{"compound": "gas-phase reaction As(CF3)3 → As(CF3)2 + CF3", "method": "PBE0-D3(BJ)", "bond dissociation enthalpy at 298 K [kJ/mol]": 240.8, "reaction entropy at 298 K and 1 bar [J/(mol K)]": 197}
{"compound": "gas-phase reaction RhCp(CO)(PEt3) → RhCp(CO) + PEt3", "method": "ωB97M-V//PBE0-D3(BJ)", "remark": "not checked against measurements; a ground state's spin is unsure", "bond dissociation enthalpy at 298 K [kJ/mol]": 253.4, "Gibbs energy of reaction at 298 K and 1 bar [kJ/mol]": 195, "Gibbs energy of reaction at 500 K and 1 bar [kJ/mol]": 154, "Gibbs energy of reaction at 700 K and 1 bar [kJ/mol]": 113}
{"compound": "gas-phase reaction AlCl2(OAc) → AlCl2 + OAc", "method": "ωB97M-V//PBE0-D3(BJ)", "remark": "not checked against measurements", "bond dissociation enthalpy at 298 K [kJ/mol]": 587.1, "Gibbs energy of reaction at 298 K and 1 bar [kJ/mol]": 530, "Gibbs energy of reaction at 500 K and 1 bar [kJ/mol]": 490, "Gibbs energy of reaction at 700 K and 1 bar [kJ/mol]": 451}
{"compound": "gas-phase reaction GaH3(NH3) → GaH3 + NH3", "method": "CCSD(T)//PBE0-D3(BJ)", "bond dissociation enthalpy at 298 K [kJ/mol]": 84.7}